Formula; Space group; Case; Theory; Remark; Result
AgMg2GaTe4; I-42m; (101) surface; r2SCAN+rVV10; -; surface energy 0.5 J/m2
Mn2Ho2C3; C2/m, monoclinic; -; r²SCAN; 4f moments left out; "largest site-resolved magnetic moment 1.72 Bohr magnetons; net magnetization 0.00 T; magnitude of the spin polarisation of the Fermi-level density of states 0.00 %; E(lowest non-FM order) − E(FM) -115 meV per magnetic atom"
Fe4NiLi3O8; C2/m, monoclinic; -; r2SCAN+U; -; average volume per atom 9 Å3/atom
BiCa3P; Pm-3m, cubic; -; HSE; -; average volume per atom 32 Å3/atom